Calculated properties

Within DFT-r2SCAN, half-Heusler HfIrBi in F-43m is found to have an electrons per atom (filled shells, Hf 5d) of 2.9, a band centre from the Fermi level (filled shells, Hf 5d) of -2.43 eV, an electrons per atom (filled shells, Ir 5d) of 8.1, a band centre from the Fermi level (filled shells, Ir 5d) of -2.90 eV, an electrons per atom (filled shells, Bi 6s) of 1.6 and a band centre from the Fermi level (filled shells, Bi 6s) of -11.78 eV.